{"formula": "Ba₂SrS₃", "sg": "Immm, No. 71", "xc": "r2SCAN", "remark": "without LO-TO splitting", "highest phonon wavenumber at q = 0 (without LO–TO splitting) [1/cm]": 214}
{"formula": "CaMg₅As₄", "sg": "P-3m1, No. 164", "case": "-4.5% biaxial strain in the (10-10) plane", "xc": "r²SCAN+rVV10", "cell volume per atom [A^3/atom]": 20.8}
{"formula": "LuFCl₂", "sg": "C2/c, No. 15", "case": "at 8 GPa", "xc": "MS0", "cell volume per atom [A^3/atom]": 17.7}
{"formula": "MgCd₃Hg₂Te₆", "sg": "P3m1, No. 156", "xc": "r²SCAN+D4", "remark": "doubtful: it includes the strain energy of another functional's geometry", "E_f [eV/atom]": -0.50}